DFT results

With hybrid DFT (HSE06), we obtain for Ge2BiSbS2Te3 (Cm) (remark: doubtful: it includes the strain energy of another functional's geometry) an energy of mixing from Ge2Bi2S2Te3 and Ge2Sb2S2Te3 in the R3m structure of -0.711 meV/atom.